Compound & Space group & Functional & Electron effective mass m* [mₑ] \\
\hline
CdAlSbS & R3m & HSE06 with spin-orbit coupling where it matters, over all directions & 0.18 \\